Calculated properties

Crystal & Case & Functional & Remark & Thermodynamic energy threshold E$_{thr}$ at 0 K [eV] \\
\hline
the gas-phase dissociative ionization e⁻ + FeCpEt(CO)2 → FeCpEt(CO)⁺ + CO + 2 e⁻ & - & ωB97M-V//ωB97X-D3(BJ) & not checked against measurements & 7.81 \\
gas-phase dissociative electron attachment e⁻ + NbCl5(PMe3) → NbCl4(PMe3) + Cl⁻ & - & r²SCAN-D4//ωB97X-D3(BJ) & not checked against measurements & -0.40 \\
the gas-phase dissociative electron attachment e⁻ + As(NEt2)2(OH) → As(NEt2)(OH)⁻ + NEt2 & - & ωB97M-V//ωB97X-D3(BJ) & not checked against measurements & 1.62 \\
dissociative ionization of gaseous CF$_{3}$CHFCF$_{3}$ into CF$_{3}$CHCF$_{3}$ + F⁺ + 2 e⁻ by electron impact & parent molecule: 1,1,1,2,3,3,3-heptafluoropropane & CCSD(T)//ωB97X-D3(BJ) & - & 21.98 \\
gas-phase ion-pair formation e⁻ + AsPhCl2 → AsPhCl⁺ + Cl⁻ + e⁻ & - & CCSD(T)//ωB97X-D3(BJ) & not checked against measurements & 7.20 \\
gas-phase dissociative electron attachment e⁻ + CoCp(CO)(NCMe) → Co(CO)(NCMe) + Cp⁻ & NCMe: acetonitrile & ωB97M-V//ωB97X-D3(BJ) & not checked against measurements; a ground state's spin is unsure & 0.92 \\
gas-phase dissociative ionization e⁻ + YCl2(OtBu) → YCl2 + OtBu⁺ (rearranged) + 2 e⁻ & - & CCSD(T)//ωB97X-D3(BJ) & not checked against measurements & 11.24 \\
gas-phase dissociative electron attachment e⁻ + AlMe2(hmds) → AlMe2⁻ + hmds & hmds: bis(trimethylsilyl)amido & r²SCAN-D4//ωB97X-D3(BJ) & not checked against measurements & 3.87 \\
gas-phase dissociative ionization e⁻ + Ti(NH2)2(NMe2) → Ti(NH2)2 + NMe2⁺ (rearranged) + 2 e⁻ & - & ωB97M-V//ωB97X-D3(BJ) & not checked against measurements & 9.29 \\
gas-phase dissociative ionization e⁻ + RuH(hfac)(CO)2 → RuH(CO)2 + hfac⁺ (rearranged) + 2 e⁻ & hfac: hexafluoroacetylacetonato & ωB97M-V//ωB97X-D3(BJ) & not checked against measurements & 14.66 \\
gas-phase dissociative electron attachment e⁻ + LaH(tBu)2 → La(tBu)2 + H⁻ & - & r²SCAN-D4//ωB97X-D3(BJ) & not checked against measurements & 2.10 \\
the gas-phase ion-pair formation e⁻ + Mg(EtCp)(OH) → Mg(EtCp)⁺ + OH⁻ + e⁻ & - & B2GP-PLYP-D3(BJ)//ωB97X-D3(BJ) & not checked against measurements & 9.35 \\
gas-phase dissociative ionization e⁻ + MnCp(CO)(NCMe) → Mn(CO)(NCMe)⁺ (rearranged) + Cp + 2 e⁻ & NCMe: acetonitrile & r²SCAN-D4//ωB97X-D3(BJ) & not checked against measurements; a ground state's spin is unsure & 8.94 \\
gas-phase dissociative ionization e⁻ + Ir(iPr-amd)(C2H4) → Ir(C2H4) + iPr-amd⁺ (rearranged) + 2 e⁻ & iPr-amd: N,N'-diisopropylacetamidinato & PBE0-D3(BJ)//ωB97X-D3(BJ) & not checked against measurements & 9.31 \\
neutral loss of CO on electron ionization of gaseous Cr(CO)$_{5}$(N$_{2}$) (products: Cr(CO)$_{4}$(N$_{2}$)⁺ + CO + 2 e⁻) & - & r²SCAN-D4//ωB97X-D3(BJ) & the double hybrid and the other functionals disagree; a ground state's spin is unsure & 10.03 \\
the gas-phase ion-pair formation e⁻ + Rh(iPr-amd)(C2H4) → Rh(iPr-amd)⁻ + C2H4⁺ + e⁻ & iPr-amd: N,N'-diisopropylacetamidinato & r²SCAN-D4//ωB97X-D3(BJ) & not checked against measurements; a ground state's spin is unsure & 11.81 \\